DFT results

At the HSE level, a hydrogen–sulfur defect pair (H_i–S_O) in low quartz (SiO2) (overall spin moment 1 μB when the defect charge is 0, 0 μB when it is -1, metastable arrangement when it is -1) (remark: one charge is never the lowest (negative U); one vibration describes it poorly; such barriers missed their lab check, and real ones can be far lower) shows a classical capture barrier from the configuration-coordinate curves (electron capture at charge 0) of 0.03 eV and a Marcus capture barrier (electron capture at charge 0) of 0.03 eV.

At the HISS level, substitutional nickel on the zirconium site (NiZr) in m-ZrO2 (N↑ − N↓ equivalent to 1 μB at q = -1 and 2 μB at q = -2) (remark: such barriers missed their lab check, and real ones can be far lower) shows a classical capture barrier from the configuration-coordinate curves (electron capture at charge -1) of 1.68 eV and a Marcus capture barrier (electron capture at charge -1) of 2.02 eV.

According to HSE, Al on Zn's site next to interstitial O in InGaZnO4 (space group P2/m) (with its cations ordered, net spin 1 μB at charge 0 and 0 μB at charge -1) (remark: one charge is never the lowest (negative U); such barriers missed their lab check, and real ones can be far lower) has a classical capture barrier from the configuration-coordinate curves (electron capture at charge 0) of 0.05 eV, a Marcus capture barrier (electron capture at charge 0) of 0.02 eV, a classical capture barrier from the configuration-coordinate curves (hole capture at charge -1) of 0.11 eV and a Marcus capture barrier (hole capture at charge -1) of 0.01 eV.

At the HSE level, a sulfur–germanium defect pair (SC–GeSi) in 4H-SiC (hexagonal-site C plus hexagonal-site Si, spin moment 1 μB at q = +1, 0 μB at q = 0) (remark: the pair isn't bound at some charges; from an extrapolated curve; such barriers missed their lab check, and real ones can be far lower) shows a classical capture barrier from the configuration-coordinate curves (electron capture at charge +1) of 0.00 eV.

According to DD-r2SCAN, a lithium–titanium defect pair (Li_i–Ti_Hf) in baddeleyite-type HfO2 (N↑ − N↓ equivalent to 1 μB at q = 0 and 2 μB at q = -1) (remark: from an extrapolated curve; such barriers missed their lab check, and real ones can be far lower) has a classical capture barrier from the configuration-coordinate curves (electron capture at charge 0) of 0.04 eV.

According to DD-r2SCAN, a hydrogen–oxygen defect pair (H_i–O_N) in β-Si3N4 (N site surrounded by 3 Si atoms averaging 1.73 Å away, m_tot(q = -1) = 1 μB, m_tot(q = -2) = 0 μB, q = -2 not in its ground-state configuration) (remark: one charge is never the lowest (negative U); a lower electronic state was found; the pair isn't bound at some charges; such barriers missed their lab check, and real ones can be far lower) has a classical capture barrier from the configuration-coordinate curves (electron capture at charge -1) of 0.16 eV, a Marcus capture barrier (electron capture at charge -1) of 0.14 eV and a Marcus capture barrier (hole capture at charge -2) of 2.27 eV.

According to HISS, substitutional copper on the titanium site (CuTi) in rutile (TiO2) (N↑ − N↓ equivalent to 2 μB at q = -1 and 1 μB at q = -2) (remark: depends on the cell's size; the host also self-traps holes; such barriers missed their lab check, and real ones can be far lower) has a classical capture barrier from the configuration-coordinate curves (hole capture at charge -2) of 0.01 eV and a Marcus capture barrier (hole capture at charge -2) of 0.01 eV.

At the HSE level, Os on Ti's site in tetragonal SrTiO3 (space group I4/mcm) (net spin 2 μB at charge 0 and 1 μB at charge -1) (remark: the carrier changes its orbital on the way; depends on the cell's size; may include a distortion of the host itself; such barriers missed their lab check, and real ones can be far lower) shows a classical capture barrier from the configuration-coordinate curves (electron capture at charge 0) of 0.02 eV, a Marcus capture barrier (electron capture at charge 0) of 0.02 eV and a Marcus capture barrier (hole capture at charge -1) of 1.63 eV.

According to HSE, substitutional magnesium on the boron site (MgB) in h-BN (space group P63/mmc) (N↑ − N↓ equivalent to 2 μB at q = +1 and 1 μB at q = 0) (remark: it has rearranged away from the named sites; such barriers missed their lab check, and real ones can be far lower) has a classical capture barrier from the configuration-coordinate curves (hole capture at charge 0) of 0.09 eV and a Marcus capture barrier (hole capture at charge 0) of 0.07 eV.

At the r²SCAN level, interstitial N in HfZrO4 (space group Pc) (net spin 0 μB at charge +3 and 1 μB at charge +2, in a metastable form at charge +3) (remark: a lower electronic state was found; the host also self-traps holes; such barriers missed their lab check, and real ones can be far lower) shows a classical capture barrier from the configuration-coordinate curves (hole capture at charge +2) of 0.15 eV and a Marcus capture barrier (hole capture at charge +2) of 0.13 eV.

According to HISS, a zinc–arsenic defect pair (ZnSi–AsSi) in Si (N↑ − N↓ equivalent to 1 μB at q = 0 and 0 μB at q = -1) (remark: from an extrapolated curve; such barriers missed their lab check, and real ones can be far lower) has a classical capture barrier from the configuration-coordinate curves (electron capture at charge 0) of 0.62 eV and a classical capture barrier from the configuration-coordinate curves (hole capture at charge -1) of 0.21 eV.

At the HISS level, substitutional arsenic on the tellurium site (AsTe) in CdTe (N↑ − N↓ equivalent to 1 μB at q = 0 and 0 μB at q = -1) (remark: one charge is never the lowest (negative U); such barriers missed their lab check, and real ones can be far lower) shows a classical capture barrier from the configuration-coordinate curves (electron capture at charge 0) of 0.29 eV.

At the DD-r2SCAN level, N on O's site next to interstitial H in beta-Ga2O3 (space group C2/m) (on the O site with 3 Ga neighbours at a mean 1.91 Å, net spin 1 μB at charge +3 and 0 μB at charge +2, in a metastable form at charge +2) (remark: the pair isn't bound at some charges; such barriers missed their lab check, and real ones can be far lower) shows a classical capture barrier from the configuration-coordinate curves (electron capture at charge +3) of 0.40 eV and a Marcus capture barrier (electron capture at charge +3) of 0.18 eV.

According to HSE, Sc on Mg's site in MgO (space group Fm-3m) (net spin 0 μB at charge +1 and 1 μB at charge 0) (remark: from an extrapolated curve; such barriers missed their lab check, and real ones can be far lower) has a classical capture barrier from the configuration-coordinate curves (electron capture at charge +1) of 0.20 eV and a Marcus capture barrier (electron capture at charge +1) of 0.20 eV.

According to HISS, a native phosphorus interstitial (P_i) in InP (N↑ − N↓ equivalent to 1 μB at q = 0 and 0 μB at q = -1) (remark: such barriers missed their lab check, and real ones can be far lower) has a classical capture barrier from the configuration-coordinate curves (electron capture at charge 0) of 0.06 eV, a Marcus capture barrier (electron capture at charge 0) of 0.02 eV and a Marcus capture barrier (hole capture at charge -1) of 0.88 eV.

At the HSE level, Al on Ga's site next to a vacancy of N in wurtzite GaN (space group P63mc) (net spin 0 μB at charge +3 and 1 μB at charge +2) (remark: one charge is never the lowest (negative U); the pair isn't bound at some charges; from an extrapolated curve; such barriers missed their lab check, and real ones can be far lower) shows a classical capture barrier from the configuration-coordinate curves (electron capture at charge +3) of 0.74 eV.

According to HSE, substitutional copper on the aluminum site (CuAl) in α-Al2O3 (space group R-3c) (N↑ − N↓ equivalent to 1 μB at q = -1 and 0 μB at q = -2) (remark: such barriers missed their lab check, and real ones can be far lower) has a classical capture barrier from the configuration-coordinate curves (electron capture at charge -1) of 0.54 eV, a Marcus capture barrier (electron capture at charge -1) of 0.34 eV and a Marcus capture barrier (hole capture at charge -2) of 2.00 eV.

According to DD-r2SCAN, substitutional cobalt on the lanthanum site (CoLa) in hexagonal La2O3 (space group P-3m1) (N↑ − N↓ equivalent to 5 μB at q = +3 and 6 μB at q = +2) (remark: the same atoms are lower as another defect; may be a broken-symmetry spin state; the spin is unsure; the host also self-traps holes; such barriers missed their lab check, and real ones can be far lower) has a classical capture barrier from the configuration-coordinate curves (hole capture at charge +2) of 0.00 eV and a Marcus capture barrier (hole capture at charge +2) of 0.00 eV.

According to HISS, substitutional phosphorus on the oxygen site (PO) in ZnO (N↑ − N↓ equivalent to 0 μB at q = +7 and 1 μB at q = +6) (remark: it has rearranged away from the named sites; the same atoms are lower as another defect; an unsure charge correction; one vibration describes it poorly; such barriers missed their lab check, and real ones can be far lower) has a classical capture barrier from the configuration-coordinate curves (hole capture at charge +6) of 0.09 eV.

According to HSE, Cd on In's site in bixbyite In2O3 (space group Ia-3) (on the In site with 6 O neighbours at a mean 2.19 Å, net spin 1 μB at charge 0 and 0 μB at charge -1) (remark: the host also self-traps holes; from an extrapolated curve; such barriers missed their lab check, and real ones can be far lower) has a classical capture barrier from the configuration-coordinate curves (hole capture at charge -1) of 0.06 eV.

According to HISS, a carbon–carbon defect pair (CGe–CGe) in Ge (N↑ − N↓ equivalent to 1 μB at q = -1 and 0 μB at q = -2) (remark: the spin is unsure; the pair isn't bound at some charges; such barriers missed their lab check, and real ones can be far lower) has a classical capture barrier from the configuration-coordinate curves (electron capture at charge -1) of 0.00 eV, a Marcus capture barrier (electron capture at charge -1) of 0.00 eV and a Marcus capture barrier (hole capture at charge -2) of 0.75 eV.